Within PBEsol+D3, K₂SbO₃F (I4mm) is found to have a calculated band gap of 0.61 eV. Zr₂Nb₂AlGa (Cmcm) was studied in HSE, where its calculated band gap equals 0.00 eV.